The band of the rock of CH3 bonded to Si (mixed with the wag of SiH2 bonded to C and Si; Si-C stretch of CH3 bonded to Si; the lower in wavenumber of 2 such; one mode per cell) at the reacting site before the step SiH2CH3* → SiH* + CH4(g) (at two bonded surface atoms (Si-SiH2CH3 and Si-H)) on otherwise H-passivated (110) surface of Si (in-plane cell area of 1.3 nm²) was studied in DFT (PBEsol), where its vibrational frequency in the harmonic approximation equals 639 1/cm. Within r2SCAN+rVV10, the band of the antisymmetric Si-O stretch of O bonded to two Si (one mode per cell) at the reacting site after the step O-H* + Si(nPr)(OMe)3 → O-Si(nPr)(OMe)2* + MeOH on amorphous SiO2 with 4.1 OH per nm² (1.5 nm² cell) (remark: such values missed their lab check in r2SCAN+rVV10; one small patch, and a learned potential made the glass; the product may have lower forms) is found to have a vibrational frequency in the harmonic approximation of 1166 1/cm and a harmonic vibrational frequency upon H-to-D isotopic substitution of 1173 1/cm.